DFT results

PBEsol run on CsLiAg₄Bi₂ (P3m1) finished: density of electronic states g(E) within roughly 0.2 eV on either side of the Fermi level = 0.340 states/eV per atom
HSE06 run on Sr₂Sc₂O₅ (P4/mmm), uniaxial strain ∥ [100]: -3% finished: calculated VBM–CBM gap = 3.58 eV
r2SCAN+rVV10 run on InC₄S₂F₂ (P1̄) (remark: doubtful: it includes the strain energy of another functional's geometry) finished: enthalpy of formation = -0.38 eV per atom
HSE06 run on hexagonal yttrium disilicide finished: density of electronic states g(E) within roughly 0.2 eV on either side of the Fermi level = 0.551 states/eV per atom, Fermi-surface average of vF = 7.437 10⁵ m/s